First-principles data

- GaNi2BiO6 (R3), -3.6% isotropic strain within the (11-20) plane: HSE06 net magnetic moment 0.20 μB/atom
- CuAu5Ag4 (P2/m): r2SCAN density of states within about 0.2 eV of the Fermi level 0.246 states/eV per atom, shear modulus (Hill average) 19.36 GPa, Young's modulus (Hill average) 55.27 GPa, Poisson's ratio (Hill average) 0.428, longitudinal speed of sound in a polycrystal 3.240 km/s, transverse speed of sound in a polycrystal 1.152 km/s